compound & symmetry & measured & theory & formation energy from the elements [eV/atom] \\
\hline
VTi2S2Se4 & C2/m & - & PBE+D3(BJ) & -1.05 \\
zinc-blende AlP & F-43m & formation enthalpy = -164.4 kJ/mol (cubic, 298 K) & LAK & -0.76 \\